First-principles data

Formula; Symmetry; Functional; Remark; ΔH_mix relative to NbPO₅ (P4/nmm) and TaPO₅ (P4/nmm) [meV per atom]
NbTaP₂O₁₀; P4mm; r2SCAN+rVV10; doubtful: it includes the strain energy of another functional's geometry; 0.611